Calculated properties

Within r2SCAN+SOC, tetragonal MgCdSc$_{3}$Ag (space group No. 139) (under biaxial strain of +2% in the (110) plane) is found to have an average DOS within approximately ±0.4 eV of the Fermi level of 0.886 states/eV per atom. Within LAK, cubic Cu$_{4}$Al (space group No. 198) (under biaxial strain of +2% in the (001) plane) (remark: doubtful) is found to have an average DOS within approximately ±0.4 eV of the Fermi level of 0.270 states/eV per atom. Within MS-B86bl, monoclinic Cr$_{4}$CP$_{3}$ (space group No. 5) (under an applied pressure of 4 GPa) is found to have an average DOS within approximately ±0.4 eV of the Fermi level of 0.589 states/eV per atom. Within rev-vdW-DF2, orthorhombic Tl$_{2}$Te$_{5}$ (space group No. 36) is found to have an average DOS within approximately ±0.4 eV of the Fermi level of 0.278 states/eV per atom. Within PBEsol, monoclinic Hf$_{6}$CN$_{5}$ (space group No. 12) is found to have an average DOS within approximately ±0.4 eV of the Fermi level of 0.265 states/eV per atom. tetragonal FeCo$_{3}$ (space group No. 123) (lattice fixed to that of FeRu$_{3}$) was studied in HSE06, where its average DOS within approximately ±0.4 eV of the Fermi level equals 0.395 states/eV per atom, its spin polarization ratio near the Fermi energy equals -3.66 % and its highest spin magnetic moment among all atomic sites equals 3.600 μB. Within PBEsol, NiRuAl3 (space group Cmmm) is found to have an average DOS within approximately ±0.4 eV of the Fermi level of 0.456 states/eV per atom. Sr3Ta2HfO9 (space group P-3m1) was studied in r²SCAN, where its average DOS within approximately ±0.4 eV of the Fermi level equals 0.212 states/eV per atom, its shear modulus (VRH average) equals 87.93 GPa, its aggregate Young's modulus Y (VRH) equals 228.7 GPa, its elastic stiffness coefficient c$_{11}$ equals 300.8 GPa, its elastic stiffness coefficient c$_{12}$ equals 123.1 GPa and its elastic stiffness coefficient c$_{13}$ equals 148.8 GPa.